crystal	symmetry	system	measured	theory	remark	result
Nb₂O₅ (diniobium pentoxide)	P2/m	ε_[010] = -2%, uniaxial	-	GGA-PBEsol	-	directionally averaged hole effective mass (harmonic mean) 1.793 m_e; E(ε) − E(0) 6.727 meV/atom; uniaxial tensile stress (negative in compression) -6.960 GPa
Ga₂In₂SSe₃	P3m1	under biaxial strain of -1% in the (0001) plane	-	PBE+D3(BJ)	-	directionally averaged hole effective mass (harmonic mean) 0.335 m_e; E(ε) − E(0) 1.665 meV/atom; mean in-plane stress σ∥ (positive = tensile) -0.955 GPa
monoclinic lithium metaborate	-	-	-	revPBE+D3	-	directionally averaged hole effective mass (harmonic mean) 2.323 m_e
4H-carborundum	P6₃mc	-	hole mass = 1 m_e (4H, density-of-states)	GGA-PBE	-	directionally averaged hole effective mass (harmonic mean) 0.639 m_e
Ti₂CaBaO₆	P4/mmm	-	-	LAK	doubtful	directionally averaged hole effective mass (harmonic mean) 1.232 m_e
Ga3AlP4	P3m1	+2% uniaxial strain along [0001]	-	WC	-	directionally averaged hole effective mass (harmonic mean) 0.273 m_e
B4N3P	Cm	-1.5% biaxial strain in the (001) plane	-	GGA-PBEsol	-	directionally averaged hole effective mass (harmonic mean) 0.319 m_e; E(ε) − E(0) 7.204 meV/atom; mean in-plane stress σ∥ (positive = tensile) -10.69 GPa
Al₄Se₃S	P3m1	-	-	rSCAN	-	directionally averaged hole effective mass (harmonic mean) 0.481 m_e
K2LaScTe4	C2/m	-	-	GGA-PBEsol	-	directionally averaged hole effective mass (harmonic mean) 0.358 m_e; shear modulus (VRH average) 17.35 GPa; Hill Young's modulus EH 43.50 GPa; Voigt-Reuss-Hill Poisson ratio ν_VRH 0.254; vL (polycrystal) 3.363 km s⁻¹
CdZnW2O8	P2	+3% biaxial strain in the (100) plane	-	GGA-PBEsol	doubtful	directionally averaged hole effective mass (harmonic mean) 1.143 m_e; E(ε) − E(0) 12.68 meV/atom
ScSb₃Se₃Te₃	R3m	-	-	PBE+D3(BJ)	-	directionally averaged hole effective mass (harmonic mean) 0.104 m_e
Zn₅CdS₆	P3m1	-	-	GLLB-SC	-	directionally averaged hole effective mass (harmonic mean) 0.655 m_e